Computed values

Zr4C2AsS [P-6m2]; DFT (r2SCAN); imaginary dielectric function ε_2 (interband only) at 0.5 eV 24; imaginary dielectric function ε_2 (interband only) at 0.75 eV 20; imaginary dielectric function ε_2 (interband only) at 1 eV 24; imaginary dielectric function ε_2 (interband only) at 1.25 eV 24; imaginary dielectric function ε_2 (interband only) at 1.5 eV 20; imaginary dielectric function ε_2 (interband only) at 2 eV 12
Nd2W3O12 [C2/c]; DFT (r2SCAN); shortest W–O distance 1.75 Å; shortest Nd–O distance 2.39 Å
MgHfCuIn [P4mm]; DFT (r2SCAN); colour parameter L* 78; CIELAB a* 1; CIE 1976 b* coordinate -3; CIELAB chroma 3
PrAuAl [Pnma]; DFT (r2SCAN); density of states at the Fermi level with spin-orbit coupling 0.75 per eV per atom
ScMg3 [P6_3/mmc]; DFT (r2SCAN); bare conduction-electron plasma energy E_p 4.21 eV; smallest principal Drude plasma energy ħω_p 4.14 eV; lowest bulk plasmon energy 11.53 eV; plasmonic quality factor −ε_1/ε_2 at 633 nm 0.69; solar absorptance of an opaque sample 35 %; T_vis of a 10 nm film 32 %
La2MgIr4Ge3 [P-4m2]; DFT (r2SCAN); La 5d orbital occupancy per atom 2.1; occupied La 5d band centre relative to E_F -2.96 eV; La 4f orbital occupancy per atom 0.2; occupied La 4f band centre relative to E_F -2.10 eV; Ir 5d orbital occupancy per atom 8.2; occupied Ir 5d band centre relative to E_F -2.87 eV
BiMgMnO6 [P-1]; DFT (r2SCAN); Bi 6s orbital occupancy per atom 1.0; occupied Bi 6s band center relative to the valence band maximum -9.11 eV; Bi 6p orbital occupancy per atom 1.0; occupied Bi 6p band center relative to the valence band maximum -4.41 eV; Mn 3d orbital occupancy per atom 4.8; occupied Mn 3d band center relative to the valence band maximum -3.23 eV
Ca4RhPd [C2/c]; DFT (r2SCAN); ratio of absorption cross-section to particle volume for a small sphere suspended in water at wavelengths of 400 to 700 nm 32 μm²/μm³; ratio of absorption cross-section to particle volume for a small sphere suspended in water at wavelengths of 700 to 1350 nm 7.2 μm²/μm³